First-principles data

Compound & Space group & Theory & Remark & Formation energy [eV/atom] \\
\hline
Fe$_2$Sb$_2$O$_7$ & C2/m & DFT-PBEsol & not the ground state & -1.1 \\
TaWZr$_2$C$_4$ & P2/m & DFT-HSE06 & - & -0.7 \\
CdMg$_2$S$_2$Se & Cmc2$_1$ & PET-OMAD-S (machine-learned potential) & - & -1.1 \\
Be$_3$Zn$_5$S$_5$Se$_3$ & P3m1 & LAK & doubtful: it includes the strain energy of another functional's geometry & -1.0 \\